DFT results

Crystal & Symmetry & System & Method & Result \\
\hline
WFe₃ & P4/mmm & - & r2SCAN meta-GGA & near-Fermi-level density of states (DOS, window half-width ≈ 0.2 eV) 0.558 states/eV per atom; mean Fermi speed 4.040 10⁵ m/s; degree of spin polarisation around EF 16.32 %; maximum atom-resolved spin moment 2.723 μ_B \\
Ir₃Al & I4/mcm & -1% biaxial strain parallel to (001) & SG4 & near-Fermi-level density of states (DOS, window half-width ≈ 0.2 eV) 0.736 states/eV per atom; strain energy per atom 4.154 meV per atom; mean in-plane stress (negative in compression) -5.193 GPa \\